Calculated properties

[PBEsol on HSE06 geometries] tetragonal GeO2, osmium on the germanium site (OsGe), charge +1, spin 3/2, about D2h symmetry, nucleus: Os with 6 O at 1.93 to 1.94 Å, part of the defect and with the most spin (remark: transition-metal guests' couplings missed their lab check; the ground state is unsure; not a gapped ground state in this method; the orbital term is left out, and may be large; the isotropic part lacks core polarization): Os-189 anisotropic HFCC b (A∥ = a + 2b) = 4.06 MHz
[DD-PBE0 on HSE06 geometries] rutile TiO2 (space group P42/mnm), osmium on the titanium site (OsTi), charge 0, spin 1, about D2h symmetry, nucleus: Os with 6 O at 1.95 to 2.01 Å, part of the defect and with the most spin (remark: transition-metal guests' couplings missed their lab check; the orbital term is left out, and may be large; the isotropic part lacks core polarization): Os-189 anisotropic HFCC b (A∥ = a + 2b) = 38.4 MHz
[DD-PBE0 on HSE06 geometries] 4H-SiC (space group P63mc), Os on Si's site, 4H polytype, charge +2, spin 1, on the quasi-cubic site of Si, about C3v symmetry, nucleus: Os with 4 C at 1.94 Å, part of the defect and with the most spin (remark: transition-metal guests' couplings missed their lab check; the orbital term is left out, and may be large; the isotropic part lacks core polarization): Os-189 anisotropic HFCC b (A∥ = a + 2b) = 4.43 MHz
[DD-PBE0 on HSE06 geometries] GaN, osmium on the gallium site (OsGa), charge +3, spin 1, about C3v symmetry, nucleus: Os with 4 N at 1.86 to 1.88 Å, part of the defect and with the most spin (remark: transition-metal guests' couplings missed their lab check; the orbital term is left out, and may be large; the isotropic part lacks core polarization): Os-189 anisotropic HFCC b (A∥ = a + 2b) = 5.46 MHz